Task: estimate the HSE result for the oxygen–vacancy complex (O_{N}–V_{B}) in boron nitride (space group F-43m) (-1 charge state, S = 1/2, symmetry close to Cs).
Answer: total boron spin population -0.02 electrons, total nitrogen spin population 1.02 electrons and total oxygen spin population 0.00 electrons